{"compound": "CdS (cadmium sulfide)", "space_group": "#186", "system": "1/3[-12-10](10-10) slip, 2.32 Å between the planes across the cut, 3% out-of-plane compressive strain, constant-stress enthalpy including the work done against the normal load", "method": "r2SCAN", "slip vector length [Å]": 4.164}
{"compound": "TiC (titanium carbide)", "space_group": "#225", "system": "1/2[1-10](110) slip, 2% in-plane biaxial compression", "method": "r2SCAN", "slip vector length [Å]": 2.999}
{"compound": "GaP", "space_group": "F-43m", "system": "slip by 1/2[1-10] on (111), in the shuffle set, under 3% tensile strain along the plane's normal, counting the work against that constant stress", "method": "r2SCAN", "slip vector length [Å]": 3.855}
{"compound": "AlTi₂C", "space_group": "#194", "system": "1/3[2-1-10](01-10) slip, interlayer distance across the slip plane: 0.88 Å", "method": "r2SCAN", "slip vector length [Å]": 3.055}
{"compound": "ZrN (zirconium nitride)", "space_group": "#225", "system": "1/2[1-10](110) slip, ε⊥ = +3% (tension positive), energies as enthalpies at the resulting constant normal stress", "method": "r2SCAN", "slip vector length [Å]": 3.243}
{"compound": "GaSb (gallium antimonide)", "space_group": "#216", "system": "1/6[11-2](111) slip, slip between the narrowly spaced planes (glide set), 10×10²⁰ valence-band holes per cubic centimetre", "method": "r2SCAN", "slip vector length [Å]": 2.504}
{"compound": "TiGe₂ (titanium digermanide)", "space_group": "#70", "system": "1/2[1-10](001) slip, 2.19 Å gap between the atomic planes sheared past each other, unit cell with b < a < c", "method": "r2SCAN", "slip vector length [Å]": 4.992}
{"compound": "BeCu", "space_group": "#221", "system": "1/2[11-1](112) slip", "method": "r2SCAN", "slip vector length [Å]": 2.315}
{"compound": "NiSi₂ (nickel disilicide)", "space_group": "#225", "system": "1/2[1-10](111) slip, 1.52 Å between the planes across the cut, both in-plane directions shortened by 2%", "method": "r2SCAN", "slip vector length [Å]": 3.732}
{"compound": "Hf (hafnium)", "space_group": "#194", "system": "1/3[2-1-10](0001) slip", "method": "r2SCAN", "slip vector length [Å]": 3.198}
{"compound": "Sc (scandium)", "space_group": "#194", "system": "1/3[-12-10](10-11) slip", "method": "r2SCAN", "slip vector length [Å]": 3.329}
{"compound": "Cu (copper)", "space_group": "#225", "system": "1/6[11-2](111) slip", "method": "r2SCAN", "slip vector length [Å]": 1.460}
{"compound": "ZnS (zinc sulfide)", "space_group": "#216", "system": "1/6[11-2](111) slip, glide set, 3% normal compression of the slip plane, enthalpy-type fault energy at the fixed normal stress this strain produces", "method": "r2SCAN", "slip vector length [Å]": 2.201}
{"compound": "AlP (aluminum phosphide)", "space_group": "#216", "system": "1/6[11-2](111) slip, glide set", "method": "r2SCAN", "slip vector length [Å]": 2.236}
{"compound": "Ge (germanium)", "space_group": "#227", "system": "1/6[11-2](111) slip, glide set, 3% normal extension of the slip plane, enthalpy-type fault energy at the fixed normal stress this strain produces", "method": "r2SCAN", "slip vector length [Å]": 2.318}
{"compound": "AuCu₃", "space_group": "#221", "system": "1/2[1-10](111) slip, interlayer distance across the slip plane: 2.16 Å", "method": "r2SCAN", "slip vector length [Å]": 2.640}
{"compound": "InSb (indium antimonide)", "space_group": "#216", "system": "1/2[1-10](111) slip, shuffle-type slip, both in-plane axes shortened by 2%", "method": "r2SCAN", "slip vector length [Å]": 4.543}
{"compound": "BAs (boron arsenide)", "space_group": "#216", "system": "1/6[11-2](111) slip, glide-set plane, 2% in-plane biaxial tension", "method": "r2SCAN", "slip vector length [Å]": 1.992}
{"compound": "Si (silicon)", "space_group": "#194", "system": "1/3[-1-123](11-22) slip, interlayer distance across the slip plane: 1.23 Å", "method": "r2SCAN", "slip vector length [Å]": 7.410}
{"compound": "Pd (palladium)", "space_group": "#225", "system": "1/6[11-2](111) slip", "method": "r2SCAN", "slip vector length [Å]": 1.596}
{"compound": "NiGe (nickel germanide)", "space_group": "#62", "system": "glide by [001] on the (010) slip plane, 1.72 Å gap between the atomic planes sheared past each other, unit cell with b < a < c", "method": "r2SCAN", "slip vector length [Å]": 5.809}
{"compound": "Y (yttrium)", "space_group": "#194", "system": "1/3[-1-123](11-22) slip", "method": "r2SCAN", "slip vector length [Å]": 6.796}
{"compound": "InN (indium nitride)", "space_group": "#186", "system": "1/3[-12-10](10-10) slip, 2.01 Å between the planes across the cut, 3% out-of-plane compressive strain, constant-stress enthalpy including the work done against the normal load", "method": "r2SCAN", "slip vector length [Å]": 3.548}
{"compound": "CdTe (cadmium telluride)", "space_group": "#216", "system": "1/6[11-2](111) slip, slip between the narrowly spaced planes (glide set), biaxial in-plane strain of −2%", "method": "r2SCAN", "slip vector length [Å]": 2.624}
{"compound": "ZnSe (zinc selenide)", "space_group": "#216", "system": "1/2[1-10](111) slip, shuffle set, 3% tensile strain normal to the slip plane, including work against the constant normal stress", "method": "r2SCAN", "slip vector length [Å]": 4.007}
{"compound": "Au (gold)", "space_group": "#225", "system": "1/2[1-10](110) slip", "method": "r2SCAN", "slip vector length [Å]": 2.916}
{"compound": "CdSe (cadmium selenide)", "space_group": "#216", "system": "1/2[110](001) slip, interlayer distance across the slip plane: 1.53 Å", "method": "r2SCAN", "slip vector length [Å]": 4.337}
{"compound": "FeAl (iron monoaluminide)", "space_group": "#221", "system": "glide by [001] on the (110) slip plane", "method": "r2SCAN", "slip vector length [Å]": 2.844}
{"compound": "InAs", "space_group": "F-43m", "system": "slip by 1/6[11-2] on (111), in the glide set, with 2×10²⁰ free holes per cm³", "method": "r2SCAN", "slip vector length [Å]": 2.494}
{"compound": "TiO₂ (titanium dioxide)", "space_group": "#136", "system": "glide by [100] on the (001) slip plane, interlayer distance across the slip plane: 1.48 Å", "method": "r2SCAN", "slip vector length [Å]": 4.596}
{"compound": "In (indium)", "space_group": "#139", "system": "1/2[11-1](011) slip", "method": "r2SCAN", "slip vector length [Å]": 3.398}
{"compound": "HfC (hafnium carbide)", "space_group": "#225", "system": "1/2[110](001) slip", "method": "r2SCAN", "slip vector length [Å]": 3.282}